First-principles data

crystal, space group, functional, field gradient Vzz (O) [×10²¹ V/m²], field gradient's asymmetry (O), quadrupole coupling size (O) [MHz], highest NQR line (O) [MHz]
GePoO4, "I41/amd, no. 141", r2SCAN meta-GGA, 9.15, 0.86, 5.67, 1.53